We ran r2SCAN+rVV10 on Ti2O3F2 [Cmmm] and found that its calculated E<sub>g</sub> is 3.0 eV.
When barium copper oxide (Ba<sub>2</sub>CuO<sub>3</sub>) [#71] is calculated with r²SCAN, the calculated E<sub>g</sub> is 0.9 eV.
When strontium antimonide (Sr<sub>2</sub>Sb) [#129] is calculated with r²SCAN, the calculated E<sub>g</sub> is 0.3 eV.
When B<sub>2</sub>BiF<sub>3</sub>O<sub>3</sub> [#146] is calculated with HSE06, the calculated E<sub>g</sub> is 6.8 eV.
We ran HSE06 on AsCa<sub>2</sub>O<sub>6</sub>Sc [#148] and found that its calculated E<sub>g</sub> is 5.6 eV.
When bismuth scandium hafnium sulfide (Bi<sub>2</sub>Sc<sub>2</sub>Hf<sub>3</sub>S<sub>12</sub>) [#12] is calculated with HSE06, the calculated E<sub>g</sub> is 2.1 eV.
When scandium hafnium tantalum oxide (ScHfTaO<sub>6</sub>) [#102] is calculated with r2SCAN+rVV10, the calculated E<sub>g</sub> is 4.0 eV.
We ran DD-r2SCANH with spin-orbit coupling on B<sub>5</sub>O<sub>15</sub>Sc<sub>3</sub>Sr<sub>3</sub> [#146] and found that its calculated E<sub>g</sub> is 7.5 eV.